DFT results

| formula | symmetry | theory | energy above hull [meV/atom] | cohesive energy [eV/atom] | density [g/cm³] | formation energy with spin-orbit coupling [eV/atom] |
|---|---|---|---|---|---|---|
| CdSb4Se7 | #164 | r2SCAN+rVV10 | 20 | 2.96 | 6.03 | -0.334 |